1. zinc-blende GaP, interstitial Zn: DD-RSH-CAM (remark: the guest may have taken a host atom's site) distance from the Zn atom to its nearest neighbour, P (charge 0) 2.24 Å
2. zinc-blende BP (F-43m), Zn on B's site: HSE06 distance from the Zn atom to its nearest neighbour, P (charge 0) 2.15 Å, displacement of the Zn atom from the lattice site (charge 0) 0.05 Å, distance from the Zn atom to its nearest neighbour, P (charge -1) 2.15 Å, displacement of the Zn atom from the lattice site (charge -1) 0.02 Å